First-principles data

BaMoSe3 in P6_3/mmc, at a pressure of 4 GPa; HSE06; calculated Eg: 0.0 eV
Sc2H2IBr3 in P3m1; PET-MAD-S 1.6+D3(BJ) (machine-learned potential) (remark: without LO-TO splitting); highest Γ-point phonon frequency: 998 cm-1
Cs3SbO4 in Imm2, fixed Cs3BiO4 cell; HSE06; calculated Eg: 4.3 eV
Ir2Ni in P-3m1; PBEsol; density of states within about 0.2 eV of the Fermi energy: 1.307 states/eV per atom; average Fermi velocity: 3.904 10⁵ m/s
Ni7Pd2 in P-62m; EAM (force field); modulus of rigidity (Hill average): 26.32 GPa; Young's modulus E in the Hill approximation: 74.21 GPa; c11: 198.0 GPa; c12: 127.5 GPa; c13: 79.57 GPa; c33: 264.6 GPa
Ba2Sc2Sn2O in I4/mmm; LDA; calculated Eg: 0.0 eV
LiNaAl2Se4 in Pmm2; PET-OMAD-S (machine-learned potential); average volume per atom: 25 Å³/atom
Pb5ZnSe6 in C2/m, ε_[001] = +2%, uniaxial; evGW0@PBEsol; calculated minimum direct band gap: 0.916 eV